We ran r²SCAN on an In atom (bonded to 5 O; to 6 O without the defect; 3.55 Å from the defect) at an O vacancy holding two H (charge +2; as one H on metal and a hydroxyl; the missing O was bonded to 1 In and 3 Zn; nearest metals In at 2.0 Å, Zn at 2.1 Å, Zn at 2.3 Å, Zn at 2.8 Å and Zn at 3.1 Å) in amorphous phase of In-Ga-Zn-O with 3:1:1 cation stoichiometry (remark: not checked against measurements; a learned potential made the glass; without the cell's charged background, about 0.2 eV higher per unit of positive charge; with the core hole its sign may differ) and found that its In 1s binding energy shift in the initial-state approximation, relative to the In mean in the pristine film is -0.04 eV and its initial-state ΔBE(In 1s) vs. the same atom without the defect is 0.38 eV.
When gaseous La(NH2)3 (name: triamidolanthanum) is calculated with ωB97M-V//ωB97X-D3(BJ), the contribution of lanthanum 6s atomic orbitals to the molecular orbital holding the excess electron in the relaxed anion is 45 %, the contribution of lanthanum 5d atomic orbitals to the molecular orbital holding the excess electron in the relaxed anion is 13 %, the fraction of the relaxed anion's excess-electron orbital outside the occupied free-atom shells is 39 % and the excess-electron orbital RMS radius (optimised anion) is 3.7 Å.
When MnP-type RhSi(011) (axes b < a < c), Si-terminated, with an atomic O adlayer (supercell area of 1.58 nm²) is calculated with RPBE//rev-vdW-DF2 (remark: not checked against measurements; the surface itself rearranges; at best metastable in rev-vdW-DF2; lies above a mixture of thinner and denser layers in rev-vdW-DF2; may be far too high, as forms that rebuild the surface were set aside), the integral formation energy per adsorbate at 12.6 nm⁻², referred to gaseous O$_2$ is -2.01 eV.
When a Pd interstitial defect in cubic Y$_2$O$_3$ is calculated with r²SCAN with HSE06 band edges (remark: a lower state may be missing; less sure for a partly filled d or f shell; the host's gap may be too narrow), the (+2/+1) level relative to the valence band maximum is 2.15 eV, the (+2/+1) level's depth below the conduction band minimum is 3.51 eV, the (+1/0) level relative to the valence band maximum is 2.87 eV, the (+1/0) level's depth below the conduction band minimum is 2.78 eV, the (0/-2) level relative to the valence band maximum is 4.77 eV and the (0/-2) level's depth below the conduction band minimum is 0.88 eV.
We ran PBE0-D3(BJ) on the gas-phase reaction AlH2(OSiMe3) → AlH + SiMe3(OH) (remark: not checked against measurements) and found that its one-step enthalpy of the transition state relative to the reactants at 298 K is 295.2 kJ/mol and its activation entropy ΔS‡ at T = 298 K and p = 1 bar for a single step is -8 J/(mol K).
When the gas-phase dissociative ionization e⁻ + ZrCl4(NMe3) → ZrCl3(NMe3) + Cl⁺ + 2 e⁻ is calculated with ωB97M-V//ωB97X-D3(BJ) (remark: not checked against measurements), the 0 K thermochemical limit for the reaction is 17.64 eV.
We ran RPBE//rev-vdW-DF2 on the reaction Rh(MeCp)(chd)* + O* → Rh(cyclo[C(CH2)CHCHCHCH])(chd)* + OH* on Rh(211) (chd: 1,3-cyclohexadiene) (remark: this method puts whole depositions too far uphill; a bond is so stretched that an adsorbate may be little more than its pieces) and found that its energy change of the surface reaction, each species adsorbed on its own is -1.67 eV.
When the reaction Co* + 2 Cl* + C2H6(g) → Co vacancy + CoCl(C2H5)(g) + HCl(g) at a top Co atom (originally bonded to 5 Cl) on CoCl2(10-14) (1.49 nm² cell) is calculated with r²SCAN+rVV10 (remark: this method missed its lab check on which materials etch; another spin state is close in energy), the energy change of the overall reaction per etched atom is 4.80 eV.